{"formula": "amorphous SiO₂ with 4.1×10¹⁴ OH/cm²", "case": "butyltrihydroxysilane adsorbed, in-plane cell area 1.45 nm²", "xc": "HSE06-D3(BJ)//r2SCAN+rVV10", "remark": "not checked against measurements; one patch of a glass that a learned potential made; the slab has a lower form", "molecular adsorption energy, E(surface + molecule) − E(surface) − E(molecule) [eV]": -1.47}
{"formula": "amorphous Si3N4 with 4.3 NH2 and 4.3 NH per nm²", "case": "methoxo(methyl)bis(methylcyclopentadienyl)hafnium adsorbed on a full inhibitor layer of acetylacetone (enol) (bound by Hacac + NH2* → C5H7O2* + NH3; 3.4 per nm²), 1.16 nm² cell", "xc": "r2SCAN+rVV10", "remark": "not checked against measurements; one patch of a glass that a learned potential made; the slab has a lower form", "molecular adsorption energy, E(surface + molecule) − E(surface) − E(molecule) [eV]": -0.81}
{"formula": "bare ruthenium(0001)", "case": "tetraisopropoxohafnium adsorbed, in-plane cell area 1.57 nm²", "xc": "optB88-vdW//r2SCAN+rVV10", "remark": "not checked against measurements", "molecular adsorption energy, E(surface + molecule) − E(surface) − E(molecule) [eV]": -2.90}
{"formula": "amorphous HfO₂ with 6.7×10¹⁴ OH/cm²", "case": "methoxo(methyl)bis(methylcyclopentadienyl)hafnium adsorbed on a full inhibitor layer of aniline (bound by aniline + OH* → C6H6N* + H2O; 4.2 per nm²), less one molecule per cell,, in-plane cell area 1.19 nm²", "xc": "ωB97M-V//r2SCAN+rVV10", "remark": "not checked against measurements; one patch of a glass that a learned potential made", "molecular adsorption energy, E(surface + molecule) − E(surface) − E(molecule) [eV]": -1.11}
{"formula": "amorphous Al₂O₃ with 7.2×10¹⁴ OH/cm²", "case": "Mo(CO)6 adsorbed on a full inhibitor layer of (dimethylamino)dimethyl(octyl)silane (bound by SiMe2(nOct)(NMe2) + H* → SiC10H23* + C2H7N; 2.7 per nm²), less one molecule per cell,, in-plane cell area 1.11 nm²", "xc": "rev-vdW-DF2//r2SCAN+rVV10", "remark": "not checked against measurements; one patch of a glass that a learned potential made; the slab has a lower form", "molecular adsorption energy, E(surface + molecule) − E(surface) − E(molecule) [eV]": -0.51}
{"formula": "bare tungsten(110)", "case": "bis(acetylacetonato)dioxomolybdenum adsorbed, in-plane cell area 1.48 nm²", "xc": "optB88-vdW//r2SCAN+rVV10", "remark": "not checked against measurements; the adsorbed molecule has a nearly broken bond", "molecular adsorption energy, E(surface + molecule) − E(surface) − E(molecule) [eV]": -5.24}
{"formula": "pristine (100) surface of TiN", "case": "MoO2Cl2 adsorbed on a full inhibitor layer of benzenethiol (bound by PhSH → C6H5S* + ½ H2; 2.8 per nm²), in-plane cell area 1.78 nm²", "xc": "r2SCAN+rVV10", "remark": "not checked against measurements", "molecular adsorption energy, E(surface + molecule) − E(surface) − E(molecule) [eV]": -1.56}
{"formula": "bare Mo(110)", "case": "tricarbonyl(trimethylenemethane)ruthenium adsorbed on a full inhibitor layer of 3-hexyne (bound by hexyne → C6H9* + ½ H2; 3.3 per nm²), 1.54 nm² cell", "xc": "r2SCAN+rVV10", "remark": "not checked against measurements", "molecular adsorption energy, E(surface + molecule) − E(surface) − E(molecule) [eV]": -0.50}